Simulation summary

compound & case & theory & remark & equilibrium charge state over the entire bandgap of amorphous InGaZn$_4$O$_7$ [e] \\
\hline
O vacancy in the vicinity of the a-InGaZn$_4$O$_7$/a-HfO$_2$ interface & 0.2 Å into the amorphous HfO2 from interface 1, at a site bonded to 2 Hf + 1 Zn & TASK & one site in one model; shallow levels aren't counted; the defect moves or rebonds away from this site; a lower structure may be missing & 2 \\